interstitial O near the a-HfO2/a-InGaZn4O7 interface, position 1.6 Å into a-HfO2 from interface 2, 1 O nearest neighbours at charge +2, 1 Hf + 1 In + 2 Zn nearest neighbours at charge -2 by HISS (remark: one site in one model; a metastable level in HSE06; its depth differs with its charge; the same calculation in HSE06 missed its lab check) → (+1/0) charge transition level above the a-InGaZn4O7 VBM 2.38 eV
N on O's site near the interface of amorphous Al2O3 on amorphous InGaZn4O7, 6.4 Å into the amorphous InGaZn4O7 from interface 1, at a site bonded to 1 Ga + 1 In + 2 Zn by TASK (remark: one site in one model; a metastable level in HSE06; the glass itself may hold the carrier; includes a wider rearrangement of the stack; not converged with the cell's size; the same calculation in HSE06 missed its lab check) → (+3/+2) charge transition level above the a-InGaZn4O7 VBM 0.65 eV